Computed values

Calculations on La2TiBiO6 (lanthanum titanium bismuth oxide) (No. 146) with PBEsol yield an energy of formation of -2.77 eV per atom.

Calculations on SrAgNiAs2 (strontium silver nickel arsenide) (No. 119) (+2% biaxial strain in the (001) plane) with MACE-MPA-0 (machine-learned potential) yield a volume of 20.7 Å³ per atom.

With PBE, we obtain for ZrMoN2 (zirconium molybdenum nitride) (No. 166) a density of states within about 0.2 eV of the Fermi level of 0.546 states/eV per atom and a mean Fermi velocity of 4.753 10⁵ m/s.

Calculations on Heusler MnCo2Si (No. 225) with PET-OMat-S (machine-learned potential) yield a shear modulus (Hill average) of 96.44 GPa, a Young's modulus (Hill average) of 250.7 GPa, an elastic constant C11 of 280.1 GPa, an elastic constant C12 of 173.3 GPa, an elastic constant C44 of 143.2 GPa and a Poisson's ratio (Hill average) of 0.300.

Calculations on In3GaSbAs3 (No. 160) (-0.5% biaxial strain in the (0001) plane) with MACE-MPA-0 (machine-learned potential) yield an energy relative to the unstrained cell of 0.475 meV/atom and a mean in-plane stress, positive in tension of -0.514 GPa.

With SevenNet-l3i5 (machine-learned potential), we obtain for GeZnO2 (No. 156) (on the lattice of CdZnO2) an elastic constant C11 of 52.02 GPa, an elastic constant C12 of 39.07 GPa, an elastic constant C13 of 17.34 GPa, an elastic constant C33 of 40.01 GPa and an elastic constant C44 of -26.05 GPa.

With r²SCAN, we obtain for Co4HfZrSi4 (P4/mmm) (+3.6% uniaxial strain along [110]) a mean transverse strain of -0.816 %.

Calculations on wurtzite InP (No. 186) (+4.5% shear strain between [11-20] and [1-100]) with Vashishta (force field) yield a lowest optical phonon at the zone centre (negative if imaginary) of 68.80 cm⁻¹.